Relaxed structures from a DFT study of these cases:
- atomic B on the Cu(110) surface; 1.8 B atoms/nm²
- subsurface interstitial B under the Cu(110) surface; 1.8 B atoms/nm²
- inward diffusion of B at the Cu(110) surface; 1.8 B atoms/nm²
- outward diffusion of B at the Cu(110) surface; 1.8 B atoms/nm²
- the transition state for diffusion of B into the Cu(110) surface; 1.8 B atoms/nm²

They can include metastable forms, forms that only their symmetry keeps from distorting, and reference structures, such as a clean host or a free molecule. Many lattices were held, and may come from another functional. Learned potentials proposed many of the starting structures, and made any amorphous part.

A slab (1 B and 54 Cu atoms), relaxed in rev-vdW-DF2 with the first 18 atoms held:
55
Lattice="7.6515 0 0 -2.5505 7.2139 0 0 0 23.7" pbc="T T F"
Cu 0 0 5.5
Cu 3.401 1.202 5.5
Cu -0.85 2.405 5.5
Cu 2.551 3.607 5.5
Cu -1.7 4.809 5.5
Cu 1.7 6.012 5.5
Cu 5.526 0.601 6.775
Cu 1.275 1.803 6.775
Cu 4.676 3.006 6.775
Cu 0.425 4.208 6.775
Cu 3.826 5.41 6.775
Cu -0.425 6.613 6.775
Cu 0 0 8.05
Cu 3.401 1.202 8.05
Cu -0.85 2.405 8.05
Cu 2.551 3.607 8.05
Cu -1.7 4.809 8.05
Cu 1.7 6.012 8.05
Cu 5.526 0.602 9.326
Cu 1.275 1.803 9.332
Cu 4.676 3.004 9.33
Cu 0.425 4.209 9.304
Cu 3.826 5.412 9.331
Cu -0.425 6.614 9.332
Cu -0.001 0.003 10.621
Cu 3.401 1.201 10.621
Cu 6.795 2.399 10.613
Cu 2.558 3.608 10.61
Cu 5.943 4.81 10.61
Cu 1.707 6.02 10.614
Cu 0.425 4.21 11.805
Cu 5.526 0.604 11.903
Cu 1.276 1.804 11.896
Cu 4.678 3.007 11.9
Cu 3.822 5.413 11.9
Cu -0.427 6.615 11.896
Cu 3.446 1.223 13.187
Cu 6.755 2.378 13.183
Cu 2.607 3.616 13.184
Cu 5.892 4.807 13.183
Cu 1.746 6.045 13.183
Cu 5.054 7.2 13.188
Cu 0.423 4.214 14.209
Cu 1.284 1.777 14.422
Cu -0.437 6.651 14.421
Cu 5.524 0.607 14.597
Cu 4.682 3.033 14.604
Cu 3.818 5.394 14.604
Cu 0.025 0.011 15.667
Cu 3.372 1.203 15.667
Cu -0.687 2.503 15.744
Cu 2.359 3.584 15.746
Cu -1.512 4.846 15.745
Cu 1.533 5.926 15.743
B 0.423 4.214 16.218

A slab (1 B and 54 Cu atoms), relaxed in rev-vdW-DF2 with the first 18 atoms held:
55
Lattice="7.6515 0 0 -2.5505 7.2139 0 0 0 23.7" pbc="T T F"
Cu 0 0 5.5
Cu 3.401 1.202 5.5
Cu -0.85 2.405 5.5
Cu 2.551 3.607 5.5
Cu -1.7 4.809 5.5
Cu 1.7 6.012 5.5
Cu 5.526 0.601 6.775
Cu 1.275 1.803 6.775
Cu 4.676 3.006 6.775
Cu 0.425 4.208 6.775
Cu 3.826 5.41 6.775
Cu -0.425 6.613 6.775
Cu 0 0 8.05
Cu 3.401 1.202 8.05
Cu -0.85 2.405 8.05
Cu 2.551 3.607 8.05
Cu -1.7 4.809 8.05
Cu 1.7 6.012 8.05
Cu 5.526 0.602 9.321
Cu 1.274 1.802 9.326
Cu 4.673 3.004 9.328
Cu 0.425 4.209 9.326
Cu 3.828 5.412 9.327
Cu -0.424 6.615 9.326
Cu 7.649 0 10.61
Cu 3.403 1.203 10.611
Cu 6.799 2.405 10.605
Cu 2.554 3.608 10.603
Cu 5.947 4.809 10.603
Cu 1.703 6.014 10.604
Cu 5.526 0.604 11.882
Cu 1.278 1.808 11.884
Cu 4.682 3.004 11.893
Cu 0.425 4.21 11.874
Cu 3.819 5.414 11.891
Cu -0.429 6.611 11.884
Cu -0.851 2.404 13.147
Cu 1.7 6.018 13.146
Cu 7.65 0 13.152
Cu 3.402 1.206 13.153
Cu 2.556 3.604 13.156
Cu 5.945 4.815 13.156
Cu 0.425 4.211 14.422
Cu 5.526 0.605 14.478
Cu 1.262 1.793 14.453
Cu 4.693 2.98 14.496
Cu 3.807 5.443 14.485
Cu -0.411 6.626 14.453
Cu -0.802 2.419 15.647
Cu 1.657 6 15.648
Cu 3.376 1.203 15.654
Cu 2.438 3.569 15.728
Cu -1.587 4.849 15.727
Cu -2.529 7.212 15.654
B 4.246 4.223 16.071

A slab (1 B and 54 Cu atoms), relaxed in rev-vdW-DF2 with the first 18 atoms held:
55
Lattice="7.6515 0 0 -2.5505 7.2139 0 0 0 23.7" pbc="T T F"
Cu 0 0 5.5
Cu 3.401 1.202 5.5
Cu -0.85 2.405 5.5
Cu 2.551 3.607 5.5
Cu -1.7 4.809 5.5
Cu 1.7 6.012 5.5
Cu 5.526 0.601 6.775
Cu 1.275 1.803 6.775
Cu 4.676 3.006 6.775
Cu 0.425 4.208 6.775
Cu 3.826 5.41 6.775
Cu -0.425 6.613 6.775
Cu 0 0 8.05
Cu 3.401 1.202 8.05
Cu -0.85 2.405 8.05
Cu 2.551 3.607 8.05
Cu -1.7 4.809 8.05
Cu 1.7 6.012 8.05
Cu 5.526 0.601 9.33
Cu 1.275 1.803 9.305
Cu 4.676 3.006 9.33
Cu 0.426 4.21 9.331
Cu 3.826 5.411 9.325
Cu -0.426 6.611 9.331
Cu 3.406 1.203 10.609
Cu 6.796 2.404 10.609
Cu 2.556 3.613 10.614
Cu -1.701 4.811 10.618
Cu 1.701 6.01 10.618
Cu 5.096 7.208 10.614
Cu 1.275 1.804 11.807
Cu 5.528 0.602 11.894
Cu 4.674 3.006 11.894
Cu 0.423 4.211 11.893
Cu 3.826 5.41 11.899
Cu -0.423 6.61 11.893
Cu 3.461 1.209 13.182
Cu 6.741 2.398 13.182
Cu 2.599 3.636 13.181
Cu 5.901 4.791 13.185
Cu 1.751 6.03 13.185
Cu 5.052 7.185 13.181
Cu 1.276 1.803 14.206
Cu 0.415 4.239 14.412
Cu -0.415 6.582 14.412
Cu 5.533 0.623 14.603
Cu 4.669 2.984 14.603
Cu 3.826 5.41 14.597
Cu 0.171 0.092 15.745
Cu 3.209 1.171 15.746
Cu -0.657 2.437 15.746
Cu 2.378 3.515 15.746
Cu -1.671 4.816 15.664
Cu 1.671 6.005 15.664
B 1.275 1.803 16.218

A slab (1 B and 54 Cu atoms), relaxed in rev-vdW-DF2 with the first 18 atoms held:
55
Lattice="7.6515 0 0 -2.5505 7.2139 0 0 0 23.7" pbc="T T F"
Cu 0 0 5.5
Cu 3.401 1.202 5.5
Cu -0.85 2.405 5.5
Cu 2.551 3.607 5.5
Cu -1.7 4.809 5.5
Cu 1.7 6.012 5.5
Cu 5.526 0.601 6.775
Cu 1.275 1.803 6.775
Cu 4.676 3.006 6.775
Cu 0.425 4.208 6.775
Cu 3.826 5.41 6.775
Cu -0.425 6.613 6.775
Cu 0 0 8.05
Cu 3.401 1.202 8.05
Cu -0.85 2.405 8.05
Cu 2.551 3.607 8.05
Cu -1.7 4.809 8.05
Cu 1.7 6.012 8.05
Cu 5.529 0.602 9.327
Cu 1.274 1.802 9.326
Cu 4.676 3.004 9.329
Cu 0.424 4.207 9.322
Cu 3.826 5.415 9.32
Cu -0.426 6.616 9.327
Cu 0.002 0.001 10.617
Cu 3.399 1.205 10.619
Cu 6.8 2.405 10.612
Cu 2.552 3.607 10.595
Cu -1.7 4.808 10.591
Cu 1.698 6.018 10.6
Cu 5.522 0.603 11.89
Cu 1.276 1.806 11.888
Cu 4.671 2.995 11.894
Cu 0.438 4.215 11.864
Cu 3.819 5.415 11.859
Cu -0.426 6.621 11.894
Cu 2.545 3.591 13.144
Cu -1.691 4.819 13.105
Cu 0.013 0.018 13.165
Cu 3.374 1.187 13.185
Cu -0.832 2.41 13.152
Cu 1.677 6.027 13.154
Cu 3.813 5.439 14.366
Cu 5.53 0.648 14.462
Cu 1.258 1.756 14.522
Cu 4.698 3.042 14.485
Cu 0.492 4.208 14.477
Cu -0.509 6.473 14.643
B -1.419 4.519 15.139
Cu 3.397 1.171 15.627
Cu -0.866 2.523 15.681
Cu 2.583 3.594 15.652
Cu 1.803 6.023 15.652
Cu 5.001 7.193 15.699
Cu 4.761 4.704 16.441

A slab (1 B and 54 Cu atoms), relaxed in rev-vdW-DF2 with the first 18 atoms held:
55
Lattice="7.6515 0 0 -2.5505 7.2139 0 0 0 23.7" pbc="T T F"
Cu 0 0 5.5
Cu 3.401 1.202 5.5
Cu -0.85 2.405 5.5
Cu 2.551 3.607 5.5
Cu -1.7 4.809 5.5
Cu 1.7 6.012 5.5
Cu 5.526 0.601 6.775
Cu 1.275 1.803 6.775
Cu 4.676 3.006 6.775
Cu 0.425 4.208 6.775
Cu 3.826 5.41 6.775
Cu -0.425 6.613 6.775
Cu 0 0 8.05
Cu 3.401 1.202 8.05
Cu -0.85 2.405 8.05
Cu 2.551 3.607 8.05
Cu -1.7 4.809 8.05
Cu 1.7 6.012 8.05
Cu 5.527 0.6 9.33
Cu 1.275 1.804 9.326
Cu 4.676 3.006 9.323
Cu 0.43 4.208 9.326
Cu 3.823 5.408 9.325
Cu -0.426 6.611 9.323
Cu 3.401 1.196 10.591
Cu -0.845 2.406 10.605
Cu 2.552 3.603 10.616
Cu 5.95 4.808 10.601
Cu 1.703 6.013 10.614
Cu 5.097 7.211 10.611
Cu 5.538 0.602 11.891
Cu 1.275 1.8 11.883
Cu 4.686 3.004 11.87
Cu 0.423 4.206 11.887
Cu 3.828 5.406 11.888
Cu -0.436 6.601 11.877
Cu 3.385 1.189 13.107
Cu 0.008 0.006 13.171
Cu -0.793 2.4 13.173
Cu 2.526 3.604 13.162
Cu -1.685 4.805 13.156
Cu 1.684 5.996 13.156
Cu 4.659 3.017 14.369
Cu 5.493 0.623 14.47
Cu 0.469 4.177 14.535
Cu 3.801 5.415 14.455
Cu -0.468 6.552 14.52
Cu 1.424 1.745 14.62
B 3.377 0.8 15.146
Cu -0.832 2.375 15.649
Cu 5.046 7.178 15.643
Cu 2.641 3.629 15.703
Cu 5.892 4.723 15.65
Cu 1.673 6.115 15.684
Cu 4.425 1.86 16.447

A slab (1 B and 54 Cu atoms), relaxed in rev-vdW-DF2 with the first 18 atoms held:
55
Lattice="7.6515 0 0 -2.5505 7.2139 0 0 0 23.7" pbc="T T F"
Cu 0 0 5.5
Cu 3.401 1.202 5.5
Cu -0.85 2.405 5.5
Cu 2.551 3.607 5.5
Cu -1.7 4.809 5.5
Cu 1.7 6.012 5.5
Cu 5.526 0.601 6.775
Cu 1.275 1.803 6.775
Cu 4.676 3.006 6.775
Cu 0.425 4.208 6.775
Cu 3.826 5.41 6.775
Cu -0.425 6.613 6.775
Cu 0 0 8.05
Cu 3.401 1.202 8.05
Cu -0.85 2.405 8.05
Cu 2.551 3.607 8.05
Cu -1.7 4.809 8.05
Cu 1.7 6.012 8.05
Cu 5.527 0.595 9.32
Cu 1.274 1.807 9.314
Cu 4.685 3.014 9.329
Cu 0.422 4.21 9.34
Cu 3.821 5.403 9.336
Cu -0.423 6.609 9.325
Cu 3.417 1.21 10.565
Cu 6.796 2.402 10.605
Cu 2.561 3.604 10.614
Cu 5.948 4.811 10.644
Cu 1.7 6.005 10.634
Cu 5.089 7.202 10.575
Cu 1.272 1.795 11.834
Cu -0.416 6.589 11.843
Cu 5.527 0.592 11.873
Cu 4.711 3.046 11.909
Cu 0.432 4.173 11.895
Cu 3.794 5.407 11.906
Cu 3.397 1.168 13.046
Cu -2.51 7.175 13.082
Cu -0.794 2.39 13.169
Cu 2.508 3.551 13.169
Cu -1.471 4.892 13.399
Cu 1.49 5.948 13.359
B -0.518 6.973 13.93
Cu 3.892 5.216 14.349
Cu 5.608 0.419 14.378
Cu 4.724 2.791 14.365
Cu 1.315 1.662 14.514
Cu 0.52 3.985 14.757
Cu 3.479 0.902 15.48
Cu 5.14 6.948 15.546
Cu 6.771 2.139 15.657
Cu 2.785 3.396 15.674
Cu -0.284 6.052 15.701
Cu 2.116 5.825 15.831
Cu 5.642 4.388 15.884

A slab (1 B and 54 Cu atoms), relaxed in rev-vdW-DF2 with the first 18 atoms held:
55
Lattice="7.6515 0 0 -2.5505 7.2139 0 0 0 23.7" pbc="T T F"
Cu 0 0 5.5
Cu 3.401 1.202 5.5
Cu -0.85 2.405 5.5
Cu 2.551 3.607 5.5
Cu -1.7 4.809 5.5
Cu 1.7 6.012 5.5
Cu 5.526 0.601 6.775
Cu 1.275 1.803 6.775
Cu 4.676 3.006 6.775
Cu 0.425 4.208 6.775
Cu 3.826 5.41 6.775
Cu -0.425 6.613 6.775
Cu 0 0 8.05
Cu 3.401 1.202 8.05
Cu -0.85 2.405 8.05
Cu 2.551 3.607 8.05
Cu -1.7 4.809 8.05
Cu 1.7 6.012 8.05
Cu 5.528 0.606 9.327
Cu 1.271 1.801 9.328
Cu 4.676 3.005 9.327
Cu 0.423 4.208 9.322
Cu 3.827 5.411 9.323
Cu -0.427 6.614 9.326
Cu 7.65 0 10.617
Cu 3.397 1.203 10.615
Cu -0.851 2.409 10.618
Cu 2.544 3.602 10.599
Cu 5.948 4.808 10.602
Cu 1.703 6.018 10.592
Cu 5.534 0.614 11.894
Cu 1.264 1.796 11.905
Cu 4.671 3.003 11.883
Cu 0.42 4.214 11.863
Cu 3.823 5.409 11.865
Cu -0.427 6.614 11.878
Cu 2.533 3.584 13.134
Cu 1.746 6.046 13.129
Cu 7.634 0 13.174
Cu 3.413 1.219 13.166
Cu 6.794 2.407 13.175
Cu 5.936 4.803 13.168
Cu 0.476 4.249 14.372
Cu -0.381 6.638 14.386
Cu 4.606 3.017 14.504
Cu 3.788 5.361 14.46
Cu 5.633 0.655 14.581
Cu 1.154 1.758 14.564
B 5.603 4.691 15.301
Cu 3.368 1.185 15.636
Cu 1.723 6.044 15.639
Cu -0.96 2.805 15.687
Cu 2.448 3.583 15.652
Cu -2.413 6.835 15.691
Cu -0.51 5.236 16.429

A slab (1 B and 54 Cu atoms), relaxed in rev-vdW-DF2 with the first 18 atoms held:
55
Lattice="7.6515 0 0 -2.5505 7.2139 0 0 0 23.7" pbc="T T F"
Cu 0 0 5.5
Cu 3.401 1.202 5.5
Cu -0.85 2.405 5.5
Cu 2.551 3.607 5.5
Cu -1.7 4.809 5.5
Cu 1.7 6.012 5.5
Cu 5.526 0.601 6.775
Cu 1.275 1.803 6.775
Cu 4.676 3.006 6.775
Cu 0.425 4.208 6.775
Cu 3.826 5.41 6.775
Cu -0.425 6.613 6.775
Cu 0 0 8.05
Cu 3.401 1.202 8.05
Cu -0.85 2.405 8.05
Cu 2.551 3.607 8.05
Cu -1.7 4.809 8.05
Cu 1.7 6.012 8.05
Cu 5.514 0.59 9.327
Cu 1.291 1.796 9.325
Cu 4.664 2.995 9.336
Cu 0.437 4.218 9.336
Cu 3.81 5.417 9.325
Cu -0.412 6.624 9.326
Cu -0.816 2.33 10.536
Cu 5.918 4.883 10.532
Cu 0.001 0 10.629
Cu 3.381 1.179 10.632
Cu 2.551 3.605 10.61
Cu 1.72 6.03 10.632
Cu 5.528 0.6 11.946
Cu 1.29 1.797 11.94
Cu 4.536 2.949 11.947
B 6.374 3.609 11.947
Cu 0.566 4.256 11.948
Cu 3.815 5.412 11.94
Cu -0.426 6.608 11.946
Cu 0 0.001 13.228
Cu 3.376 1.179 13.244
Cu 1.726 6.031 13.243
Cu -0.81 2.329 13.349
Cu 2.552 3.606 13.266
Cu 5.915 4.889 13.351
Cu 5.519 0.591 14.584
Cu 1.293 1.799 14.593
Cu 4.679 3.004 14.586
Cu 0.425 4.211 14.588
Cu 3.811 5.419 14.591
Cu -0.416 6.625 14.587
Cu 0.001 0.002 15.71
Cu 3.414 1.209 15.735
Cu 2.554 3.609 15.735
Cu 1.691 6.007 15.735
Cu -0.849 2.402 15.786
Cu -1.702 4.812 15.788

A slab (1 B and 54 Cu atoms), relaxed in rev-vdW-DF2 with the first 18 atoms held:
55
Lattice="7.6515 0 0 -2.5505 7.2139 0 0 0 23.7" pbc="T T F"
Cu 0 0 5.5
Cu 3.401 1.202 5.5
Cu -0.85 2.405 5.5
Cu 2.551 3.607 5.5
Cu -1.7 4.809 5.5
Cu 1.7 6.012 5.5
Cu 5.526 0.601 6.775
Cu 1.275 1.803 6.775
Cu 4.676 3.006 6.775
Cu 0.425 4.208 6.775
Cu 3.826 5.41 6.775
Cu -0.425 6.613 6.775
Cu 0 0 8.05
Cu 3.401 1.202 8.05
Cu -0.85 2.405 8.05
Cu 2.551 3.607 8.05
Cu -1.7 4.809 8.05
Cu 1.7 6.012 8.05
Cu 5.529 0.604 9.329
Cu 1.275 1.803 9.34
Cu 4.673 3 9.328
Cu 0.431 4.205 9.313
Cu 3.826 5.41 9.324
Cu -0.429 6.615 9.322
Cu 0.004 0.006 10.612
Cu 3.398 1.197 10.619
Cu -0.85 2.406 10.612
Cu 2.55 3.599 10.608
Cu 5.942 4.8 10.582
Cu 1.707 6.023 10.587
Cu 0.44 4.178 11.841
Cu 5.563 0.643 11.893
Cu 1.276 1.799 11.917
Cu 4.636 2.977 11.892
Cu 3.82 5.414 11.856
Cu -0.438 6.63 11.876
Cu 5.821 4.759 13.12
Cu 1.823 6.081 13.137
Cu 0.03 0.018 13.216
Cu 3.357 1.192 13.217
Cu -0.796 2.439 13.223
Cu 2.502 3.604 13.223
B 0.015 5.366 13.405
Cu 5.541 0.625 14.45
Cu 4.667 2.988 14.444
Cu 3.825 5.412 14.467
Cu 1.283 1.803 14.674
Cu -0.444 6.688 14.809
Cu 0.471 4.127 14.879
Cu 3.525 1.254 15.746
Cu 5.858 4.769 15.677
Cu 1.806 6.057 15.702
Cu 4.983 7.184 15.739
Cu 6.679 2.345 15.753
Cu 2.699 3.634 15.761
